Calculated properties

The (1 0 1) face of CuScZr₄ [P4/mmm] (12.3 Å thick) was studied in r2SCAN+SOC (remark: doubtful: it includes the strain energy of another functional's geometry), where its specific surface energy equals 1.8 J m-2.
The (010) surface of NaHClBr [Cm] (6.6 Å film) was studied in PBEsol, where its valence band maximum below the vacuum level equals 6.6 eV.